r²SCAN gives Mg3Hf2 in R-3m a lattice constant a of 3.194 Å and a lattice constant c of 38.45 Å.
r²SCAN predicts that Sc3In3Ga2N8 in P2/m has a lattice constant a of 5.479 Å, a lattice constant b of 6.376 Å and a lattice constant c of 5.543 Å.
r²SCAN predicts that Cu substituting for Si in SiN2 in Pa-3 (1 in 8) has a lattice constant a of 4.468 Å, a mean distance from the doped site to its 6 nearest neighbours of 1.976 Å and a change in volume per atom of 1.844 %.
GGA-PBEsol predicts that ZrTiV2N4 in R3m has a lattice constant a of 2.999 Å and a lattice constant c of 58.33 Å.
r²SCAN gives Al8As7Sb in Cm a lattice constant a of 13.46 Å, a lattice constant b of 4.061 Å and a lattice constant c of 14.06 Å.
GGA-PBEsol gives a (001)-oriented slab of PdNi intermetallic (approx. thickness: 9 Å, orientation: {311} (parent cubic basis)) a lattice constant a of 2.663 Å, a lattice constant b of 8.765 Å, a mean distance to the nearest neighbour of 2.494 Å and a height between the outermost atoms of 7.138 Å.
r²SCAN predicts that Ti2InN in P63/mmc has a lattice constant a of 3.074 Å and a lattice constant c of 14.03 Å. In experiments on it, a = 3.07, c = 13.97 Å (hexagonal).
r²SCAN gives orthorhombic magnesium palladium oxide (Mg2PdO4) in Imma a lattice constant a of 5.930 Å, a lattice constant b of 6.040 Å and a lattice constant c of 8.520 Å.
GGA-PBEsol predicts that a (110)-oriented slab of MgPdAuZn intermetallic (slab thickness of about 13 Å) has a lattice constant a of 4.421 Å, a lattice constant b of 6.252 Å, a mean distance to the nearest neighbour of 2.665 Å and a height between the outermost atoms of 11.41 Å.
r²SCAN gives In-site Ca in rocksalt InP in Fm-3m (1 in every 16 substituted) a lattice constant a of 5.511 Å, a mean distance from the doped site to its 6 nearest neighbours of 2.883 Å and a change in volume per atom of 1.015 %.
r²SCAN gives Ni-site As (site 2 of 2) in trilayer nickelate La4Ni3O8 (1 in every 6 substituted) a lattice constant a of 3.994 Å, a lattice constant c of 26.14 Å, a mean distance from the doped site to its 4 nearest neighbours of 2.072 Å and a change in volume per atom of 2.542 %.
r²SCAN predicts that Sn-site Pd in tetragonal tin sulfide (SnS2) in I4_1/amd (1 in every 8 substituted) has a lattice constant a of 7.341 Å, a lattice constant c of 10.35 Å, a mean distance from the doped site to its 6 nearest neighbours of 2.412 Å and a change in volume per atom of -1.914 %.
r²SCAN predicts that MgHf2Zr in P4mm (remark: doubtful: the cell may not be fully relaxed) has a lattice constant a of 3.108 Å and a lattice constant c of 9.391 Å.
r²SCAN predicts that monoclinic Ba2Mg2Ga intermetallic in C2/c has a lattice constant a of 11.98 Å, a lattice constant b of 7.648 Å and a lattice constant c of 8.024 Å.
r²SCAN gives orthorhombic strontium gallium silicide (Sr4GaSi3) in Pmm2 a lattice constant a of 4.151 Å, a lattice constant b of 4.785 Å and a lattice constant c of 11.51 Å.
r²SCAN gives Al-site Pt in A15 Nb3Al (6.25% Pt doping) a lattice constant a of 5.182 Å, a mean distance from the doped site to its 12 nearest neighbours of 2.900 Å and a change in volume per atom of -0.141 %.